At the PBEsol level, Si host + 2 Al + 1 As − 1 Si (q = +2, config. 344653) shows a relative energy (starting structure = 0) of 0.16 eV.
According to HSE (25% exact exchange in Si, 33% in Ge) defect energies with mass action, Ge, doped with 10^20.2 cm⁻³ Al, grown at 690 °C (remark: an upper limit) has a log₁₀ of the concentration of compensating charges in cm⁻³ of 12.
At the DFT-r2SCAN level, the (100) surface of monoclinic ordered Ga0.5Al1.5O3 (space group Cm) shows a γ_surf of 0.82 J m⁻².
At the evGW0 from PBE level, trigonal TiLi2Cl6 (space group P-31m) shows a minimum direct band gap (evGW0) of 5.26 eV.
According to r²SCAN+rVV10, triclinic ZrCuCsBr6 (space group P1) has a density of 4.49 g/cm3, an E_compound − E_competing phases of 17 meV/atom and a cohesion energy of 3.66 eV atom⁻¹.
According to RPBE, the (111) surface of cubic InCu4Zr (space group F-43m) has an adsorption energy of atomic hydrogen at the GGA-RPBE level of -0.43 eV, a RPBE adsorption energy of CH3 of 1.02 eV and a difference in adsorption energy (H minus CH3) calculated with the RPBE functional of -1.46 eV.
According to r²SCAN+rVV10, hexagonal NiLa2I (space group P63/mmc) has a volume of 30.8 Å³/atom.
According to HSE (33% exact exchange) defect energies with mass action, beryllium-doped CuGaSe2 containing 40 mol% CuGaS2, with a dopant concentration of 10^17.5 cm⁻³, grown at 950 °C with anion and copper shares of 1 and 0.8 respectively has a log10 of the hole concentration in cm⁻³ of 19.36, a log₁₀ of the concentration of compensating charges in cm⁻³ of 17.27, a log₁₀ of the solute saturation concentration in cm⁻³ of 20.42 and a supersaturation (μ − μ_sat) of -0.777 eV.
At the DFT-r2SCAN level, hexagonal Ni4AcB (space group P6/mmm) shows a total magnetic moment per atom of 0.00 μB per atom.
At the DFT-PBE level, hexagonal Pt2OsB2 (space group P63/mmc) shows a density of 16.70 g/cm3, an E_compound − E_competing phases of 76 meV/atom, a cohesion energy of 6.57 eV atom⁻¹ and a DOS(EF) of 0.52 per eV per atom.
According to r²SCAN+rVV10, tetragonal TlBrCl (space group I41) has a total magnetic moment per atom of 0.00 μB per atom.
According to DFT-r2SCAN, tetragonal UThSb2 (space group P4/mmm) has a density of 9.16 g/cm3, an E_compound − E_competing phases of -3 meV/atom, a cohesion energy of 5.04 eV atom⁻¹ and a DOS(EF) of 0.58 per eV per atom.